compound; symmetry; case; theory; theoretical smallest direct gap [eV]; observed
H2CdO2; P-3m1; sheet, 4 layers; PBE+D3(BJ); 1.868; -
Ga2AlPAs2; I-4m2; (100) surface, 4.0 Å film; HSE06@PBE; 2.435; -
ClRe3Se4; P-1; sheet, 2 layers; HSE06@PBE; 2.024; -
NaCl; -; (110) film, about 8 Å thick; HSE06@PBE; 5.596; -
H4SnN2F2; C2/m; sheet, 2 layers; DFT (LDA); 3.400; -
RbAsF6; R-3; (11-20) surface, 3.9 Å film; HSE03; 7.461; -
Rh2O3; R-3c; -; DFT-HSE06; 2.628; Rh2O3 (III, Pbca): band gap = 1.2 eV
GeN4Si2(010) slab; P21/m; 7.4 Å film; DFT-PBE; 1.107; -